Computed values

NiCr5S8 in No. 10, evaluated at temperature T = 600 K
functional: DFT-r2SCAN
upper cut-off frequency enclosing 50% of the integrated spectral thermal conductivity κ(ω): 72 cm^-1
upper cut-off frequency enclosing 90% of the integrated spectral thermal conductivity κ(ω): 174 cm^-1